[r²SCAN] amorphous InGaZnO₄, O atom (bonded to 1 In, 1 Ga and 2 Zn; to 1 In, 1 Ga and 1 Zn without the defect; 2.56 Å from the defect) at an O vacancy (charge +2; the missing O was bonded to 1 In and 3 Zn; nearest metals Zn at 2.0 Å, Zn at 2.1 Å, In at 2.3 Å, Zn at 2.6 Å and In at 3.2 Å) (remark: not checked against measurements; a learned potential made the glass; without the cell's charged background, about 0.2 eV higher per unit of positive charge; with the core hole its sign may differ): initial-state O 1s core-level shift (CLS) from the mean O binding energy in the defect-free film = 0.85 eV, defect-induced initial-state shift in the O 1s binding energy of the same atom = 0.93 eV